Sc₃Al₂Ge₄ [C2/m, No. 12]; r2SCAN; Drude plasma energy ħΩ_p: 2.75 eV; rms Fermi velocity ⟨v_F²⟩^(1/2): 4.09 ×10⁵ m/s; product of resistivity and mean free path: 28.5 ×10⁻¹⁶ Ω m²; minimum plasma frequency: 2.28 eV; Drude plasma energy (maximum over directions): 3.35 eV; resistivity scaling figure of merit ρλ for the best axis: 19.5 ×10⁻¹⁶ Ω m²